Computed values

| Compound | Space group | System | Theory | Remark | Result |
|---|---|---|---|---|---|
| (101)-oriented α-cristobalite SiO$_2$ with a single-silanol surface concentration of 4.9 × 10¹⁴ cm⁻² | - | Al atom (in C2H4Al; bonded to 2 C, and to 2 O of the surface) of the adsorbed product of the step O-AlEt2* → O-Al(CH2CH2)* + C2H6 (earlier: AlEt3 monomer binds at O-H and loses Et as C2H6), coverage 0.61 per nm² | r2SCAN ΔSCF on r2SCAN+rVV10 geometries | not checked against measurements; the product may have lower forms | core-level Al 2p3/2 binding-energy shift (relative to Al bonded to 3 C in gaseous AlEt3) 0.35 eV; initial-state part of the Al 2p3/2 shift (relative to Al bonded to 3 C in gaseous AlEt3) 0.91 eV; final-state (screening) part of the Al 2p3/2 shift (relative to Al bonded to 3 C in gaseous AlEt3) -0.56 eV |
| monoclinic ZrO$_2$ | P2$_1$/c | Cl-Sc pair (ClO–ScZr), charge +1, spin 1/2, on the O site with 3 Zr at a mean 2.09 Å, about C1 symmetry, nucleus: O with 3 Zr at 2.04 to 2.17 Å, 2.65 Å from the atom with the most spin | r2SCAN on HSE06 geometries | this charge is never the stable one; in a test radical the isotropic part was over 25% off the all-electron value | isotropic ¹⁷O hyperfine coupling a -12.2 MHz; axial ¹⁷O hyperfine coupling b (A∥ = a + 2b) -10.7 MHz |
| cubic HfC | Fm$\bar{3}$m | (111) slab, 16.1 Å slab, with a stepped cut in a cell of 6.56 × 6.56 Å at 60° | r2SCAN meta-GGA | r2SCAN probably overstates the clean faces' magnetism; may depend on the slab's thickness | work function (the lower of its 2 distinct values) 4.72 eV; work function (the higher of its 2 distinct values) 4.90 eV |
| clean (001) surface of GaAs in the β2(2×4) structure | - | reaction CCl4(g) → CCl3* + Cl* (dissociative adsorption; CCl3 goes to the As atom and Cl to the Ga atom) at a threefold atom at the trench's edge and the dimer atom that it bears (bare Ga and bare As), 2.55 nm² cell | transition-state theory on HSE06-D3(BJ)//r2SCAN+rVV10 | r2SCAN+rVV10 missed its lab check on barriers; a carrier lies partly on the slab's underside; a spin crossing wasn't calculated; a structure isn't fully relaxed; its electronic state is in doubt; the path was followed in a higher electronic state | log10 of the rate of crossing the barrier in s⁻¹ (from the gas at 1 Torr, per free site, 400 °C) 2.3; log10 of the rate of crossing the barrier in s⁻¹ (from the gas at 1 Torr, per free site, 550 °C) 2.4; log10 of the rate of crossing the barrier in s⁻¹ (from the gas at 1 Torr, per free site, 700 °C) 2.5; log10 of the rate constant of crossing the barrier in s⁻¹ (from the adsorbed state, 400 °C) 8.3; log10 of the rate constant of crossing the barrier in s⁻¹ (from the adsorbed state, 550 °C) 9.0; log10 of the rate constant of crossing the barrier in s⁻¹ (from the adsorbed state, 700 °C) 9.6 |
| Ni(CH2CHCH2)Cp adsorbed on Ni/Si-terminated NiSi(111) precovered with 7.8 Ni per nm² | - | 1.16 nm² cell | optB88-vdW//rev-vdW-DF2 | the same calculation in rev-vdW-DF2 missed its lab check on clean surfaces; it binds differently on the clean surface | change in adsorption energy from the clean surface (positive if weaker) -1.50 eV |
| MoCl$_5$(ads) on bare β-phase Ga$_2$O$_3$(010) | - | coverage 0.73 per nm², intact | r2SCAN+rVV10 | not checked against measurements; partly dissociated, with a bond stretched by over 18%; the gap nearly closes, so it's sensitive to the cell and method; the surface is metastable, as it has a lower form; at best metastable, as a reacted form is lower in r2SCAN+rVV10; a bond of the surface opens | adsorption energy (negative if bound) -3.86 eV |
| intermediate in the gas-phase protonolysis reaction SiHCl(NH$_2$)$_2$ + NH$_3$ → SiH(NH$_2$)$_3$ + HCl | - | singlet, whose only reacting bonds are the old H-N and the new Si-N | PW6B95-D3(BJ)//ωB97X-D3(BJ) | not checked against measurements | enthalpy at 298 K relative to the separated reactants 18.6 kJ/mol |
| bare GaN(10-10) | - | Cl atom (bonded to Ga of the surface) of reacted Si2Cl6 (split into Cl4Si2 (on Ga and N) and 2 × Cl (on Ga)), coverage 1.01 per nm² | r2SCAN ΔSCF on r2SCAN+rVV10 geometries | its lab check passed, but had no case like this; other products may be lower | core-level Cl 2p3/2 binding energy (from the vacuum level of the adsorbate-free surface, calibrated to one measured line) 202.80 eV |
| reaction Ru(CH2CHCHCH2)(PhEt)* → Ru(CH2CHCHCH2)* + PhEt* on Ru(10-15) precovered with 5.9 NH per nm² | - | 1.69 nm² cell, PhEt: ethylbenzene | harmonic transition-state theory on RPBE//rev-vdW-DF2 | the barrier may be far too high, as the path may not begin at the reactant's lowest pose; the layer rearranges into a higher form than its reference, and a lower one may exist; the search may have missed a lower arrangement of the layer; may be too fast, as any rise to the separated fragments isn't counted | log10 of the reaction probability per collision from the gas (300 °C, if the layer doesn't block it) -12.7 |
| mixed adlayer of H$_2$S, SH and H on sphalerite-structure ZnS(110), formed by adsorbing one molecule per top-layer Zn and dissociating a third of the molecules | - | band of the rock of CH3 bonded to Si (mixed with the antisymmetric Si-C stretch of CH3 bonded to Si; the 3rd highest in wavenumber of 3 such; 2 modes per cell) at the reacting site after the step S-H* + SiMe3(NMe2) → S-SiMe3* + HNMe2, 1.2 nm² cell | DFT (PBEsol) | the product may have lower forms | harmonic wavenumber (intensity-weighted mean) 668 cm-1 |
| 4H-SiC | - | S-for-Si substitution (SSi), 4H polytype, charge -1, spin 1/2, on the quasi-cubic site of Si, about Cs symmetry, nucleus: Si with 4 C at 1.88 to 1.89 Å, 3.47 Å from the atom with the most spin, mean of 2 alike | r2SCAN on HSE06 geometries | - | net spin on the atom (in its Voronoi cell) 0.002 electrons |
| Si$_4$O$_5$N$_2$ on a Si(001) substrate | - | Si dangling bond (backed by three Si, a model of the Pb1 centre) with added S near the interface, 1.1 Å into the Si from interface 2 | TASK | one site in one model; a lower structure may be missing; the passivant also bonds to other atoms; the same calculation in HSE06 missed its lab check | transition level above valence band of Si (+1/0) 0.33 eV; transition level above valence band of Si (0/-1) 0.71 eV |